First-principles data

substitutional Cl on the Ni site at the Σ3 (111)[1-10] symmetric tilt grain boundary in NiSi2 (fluorite structure), on a Ni site at a distance of 0.4 Å from the grain boundary plane, 1 solute atom per 0.88 nm² of boundary; DFT-r2SCAN (remark: not checked against measurements; the solute relaxes over 1 Å off that site); ΔE_seg from a substitutional site in bulk NiSi2 (negative = attractive): -2.88 eV